At the r²SCAN+D3(BJ) level, a neutral In vacancy (site 2 of 6) in In6TeS2Se3 (space group Cm) (36-atom cell) shows an average outward displacement of the defect's nearest neighbors of -0.364 Å and a largest displacement of a host atom of 1.365 Å. According to DFT (r2SCAN), Al substituting for Ga in LaCu2GaGe (space group P4/nmm) (12.5% Al) has a DOS near E_F (about ±0.4 eV) of 0.387 states/eV per atom. At the DFT (r2SCAN) level, As3Nb2P5Ta2 (space group P1) shows a modulus of rigidity (Hill average) of 110.5 GPa, a Hill Young's modulus E_H of 267.8 GPa, an excess enthalpy over a mechanical mixture of Cm TaNbAs4 and Cm TaNbP4 of 16.91 meV atom⁻¹, a ν (Hill average) of 0.212, a polycrystalline longitudinal elastic wave velocity v_l of 6.292 km/s and a polycrystalline transverse sound velocity of 3.806 km/s. According to mBEEF, substitutional Zr on the Hf site in AlCuHfIr (space group F-43m) (1 of 8 replaced) has an energy of substitution of 0.09 eV.